Experimentally, unstrained VPt3 (Cu3Au type, Pm-3m) has a saturation moment per atom of 0.0253 μB (atomically ordered). VPt3 in Pm-3m (+1% biaxial strain in the (001) plane) was studied in GGA-PBEsol, where its net magnetic moment equals 0.3 μB/atom.
Within r²SCAN, Na2LiFeH6 in Fm-3m is found to have a net magnetic moment of 0.1 μB/atom.